First-principles data

At the HSE level, Tl2PtI4 in P4/mmm shows a calculated least direct gap of 1.95 eV, a calculated band gap with spin-orbit coupling of 1.39 eV and a calculated least direct gap with spin-orbit coupling of 1.79 eV. According to HSE, C4 Cl3 N5 S3 in P21/m has a calculated least direct gap of 2.41 eV and a calculated band gap with spin-orbit coupling of 2.28 eV. According to r²SCAN, Ba1 Cu1 F8 Hg2 in P-1 has a calculated least direct gap of 1.95 eV and a calculated band gap with spin-orbit coupling of 1.90 eV. At the HSE level, Co1 O6 Sr2 Ti1 in Fm-3m shows a calculated least direct gap of 1.92 eV. According to HSE, C2H4N3O4PZn in Pca21 has a calculated least direct gap of 6.83 eV and a calculated band gap with spin-orbit coupling of 6.83 eV. According to r²SCAN, K2RhO3 in P63/mcm has a calculated least direct gap of 0.37 eV. At the HSE level, Li2 Rb1 S4 Sb1 in I-42m shows a calculated least direct gap of 3.29 eV, a calculated band gap with spin-orbit coupling of 3.29 eV and a calculated least direct gap with spin-orbit coupling of 3.29 eV. At the HSE level, Fe2 O8 V3 in Cmc21 shows a calculated least direct gap of 1.72 eV. At the r²SCAN+U level, V3O5F in Pm shows a calculated least direct gap of 0.32 eV. At the GW (G0W0 from r²SCAN) level, O6 Sn2 Ti1 in P42/mnm shows a calculated least direct gap of 3.94 eV, a quasiparticle weight at valence top of 0.75, a quasiparticle weight at conduction bottom of 0.75, a calculated band gap with spin-orbit coupling of 3.94 eV and a calculated least direct gap with spin-orbit coupling of 3.94 eV. According to HSE, Mg2 Mo1 Na3 O6 in C2/m has a calculated least direct gap of 2.02 eV. At the HSE level, Mg1 O18 Sr6 W4 in P1 shows a calculated least direct gap of 2.05 eV and a calculated band gap with spin-orbit coupling of 1.93 eV.